DFT results

* ottemannite S3Sn2: r2SCAN+rVV10 magnetic moment 0.00 μB/atom
* AsLi3 [P63/mmc, No. 194]: r2SCANh magnetic moment 0.00 μB/atom
* ZnFe3O6 [P1]: r2SCAN+U magnetic moment 0.40 μB/atom
* AlCr3O6 [R3, No. 146]: r2SCAN+U magnetic moment 0.30 μB/atom
* TiCrBe4 [P-3m1]: r2SCAN magnetic moment 0.00 μB/atom
* BaBr3Cs [Pnma, No. 62]: r2SCAN magnetic moment 0.00 μB/atom
* TeSeO3 [Pnma]: r2SCAN magnetic moment 0.00 μB/atom
* Gd3CuSi3 [Imm2]: r2SCAN magnetic moment 3.27 μB/atom
* Au12Ba2Ga3Na2 [C2/m, No. 12]: r2SCAN magnetic moment 0.00 μB/atom
* Mg2O4Re [Imm2, No. 44]: r2SCAN magnetic moment 0.00 μB/atom
* As2Ir2La [P4/nmm, No. 129]: r2SCAN magnetic moment 0.00 μB/atom
* CaCl6CsY [F-43m, No. 216]: PBE magnetic moment 0.00 μB/atom
* NaORb [P4/nmm, No. 129]: HSE06 magnetic moment 0.00 μB/atom
* Ce3Co7P5 [I-4m2]: PBE magnetic moment 0.36 μB/atom
* ScInSe3 [R3m]: r2SCAN+rVV10 magnetic moment 0.00 μB/atom
* AgCsS3U [Cmcm, No. 63]: r2SCAN+rVV10 magnetic moment 0.33 μB/atom